- amorphous In-Ga-Zn oxide (In:Ga:Zn = 1:1:4), O atom (neighbours Zn at 1.98 Å (which has 4 O), Zn at 2.00 Å (4 O), Zn at 2.01 Å (3 O), Zn at 2.09 Å (4 O); 2.47 Å from the defect) at an O vacancy (charge +1; the missing O was bonded to 3 Zn; nearest metals Zn at 1.9 Å, Zn at 1.9 Å, Zn at 2.5 Å, Zn at 3.0 Å and Zn at 3.0 Å): HSE06 on r2SCAN geometries (remark: a learned potential made the glass; it may ionize in a larger cell; this form is never the stable one in HSE06) spin-up minus spin-down s-electron count in the atomic PAW sphere 0.009 electrons, p-orbital spin population in the atom's PAW sphere 0.023 electrons
- amorphous 1:2:1 indium-gallium-zinc oxide, O atom (neighbours Ga at 1.88 Å (which has 4 O), Ga at 1.94 Å (4 O), In at 2.19 Å (5 O), In at 2.43 Å (5 O); 2.96 Å from the defect) at an O vacancy holding one H (charge 0; as H on metal; the missing O was bonded to 3 In and 1 Ga; nearest metals Ga at 2.2 Å, In at 2.4 Å, In at 2.5 Å, In at 2.6 Å and Zn at 3.1 Å): LAK on r2SCAN geometries (remark: a learned potential made the glass; it may ionize in a larger cell; this form is never the stable one in HSE06) spin-up minus spin-down s-electron count in the atomic PAW sphere 0.012 electrons, p-orbital spin population in the atom's PAW sphere 0.060 electrons